First-principles data

- cubic Cu in No. 225, (100) cleavage through a layer of substitutional Mo on Cu sites, 3.92 Mo per nm² or 1 per 4 primitive cells of the plane, neutral cell, cut between atomic planes 1.79 Å apart: r2SCAN cohesive stress at a rigid separation of 0.25 Å 19.1 GPa, cohesive stress at a rigid separation of 0.45 Å 24.2 GPa, cohesive stress at a rigid separation of 0.59 Å 25.0 GPa, cohesive stress at a rigid separation of 0.65 Å 24.9 GPa, cohesive stress at a rigid separation of 0.9 Å 22.2 GPa, cohesive stress at a rigid separation of 1.4 Å 13.9 GPa
- cubic Y2O3 in Ia-3, N on O's site next to N on O's site, charge +3, C1 symmetry, local vibrational mode: the only one, mainly a stretch of N-N: r2SCAN (remark: its lab check passed, but had no case like this) harmonic isotopic shift on replacing both ¹⁴N atoms of the defect with ¹⁵N -63.6 1/cm